HSE06+D3 predicts that ZnAlPSe (space group R3m) has a net magnetic moment μ of 0.00 μB/atom. r2SCAN gives BaFe₁₀Ge₅ (space group P4/m) a net magnetic moment μ of 1.62 μB/atom. r2SCAN gives LiEuAs (space group Pnma) a net magnetic moment μ of 2.33 μB/atom. r²SCAN+rVV10 predicts that HfBi₂ (space group Pnnm) has a net magnetic moment μ of 0.00 μB/atom. r²SCAN+D4 gives As₂Se₂S (space group C2/m) a net magnetic moment μ of 0.00 μB/atom. r²SCAN+U gives W2O5 (space group P2/m) a net magnetic moment μ of 0.00 μB/atom. HSE06+D3 predicts that NiAs-type MgS has a net magnetic moment μ of 0.00 μB/atom. r²SCANh gives Ga12Sn5SiO30 (space group Amm2) a net magnetic moment μ of 0.00 μB/atom. r²SCAN+U+rVV10 predicts that RbFe(CO3)(SeO3) (space group R3) has a net magnetic moment μ of 0.00 μB/atom. r2SCAN predicts that Mn₃Pt₄Al (space group P4/mmm) has a net magnetic moment μ of 0.56 μB/atom. r2SCAN predicts that CoNi₉ (space group Cmc2₁) has a net magnetic moment μ of 0.85 μB/atom. In the lab, Co0.1Ni0.9 (alloy, fcc, Fm-3m) shows a saturation moment per atom of 0.712 μB (298 K). rev-vdW-DF2 gives MgAl₂Se₄ (space group R3̄m) a net magnetic moment μ of 0.00 μB/atom. r2SCAN gives Cu₃Cd₂Zn₂Al₃Te₈Se₂ (space group P1) a net magnetic moment μ of 0.00 μB/atom. r²SCANh predicts that Sr₂MnGe₃(PO₄)₆ (space group P1) (remark: the magnetic order is undecided) has a net magnetic moment μ of 0.14 μB/atom. r2SCAN gives KSbO₃ (space group Pm3̄m) a net magnetic moment μ of 0.00 μB/atom. r2SCAN predicts that Ti₃Ni (space group P4₂/nbc) has a net magnetic moment μ of 0.00 μB/atom.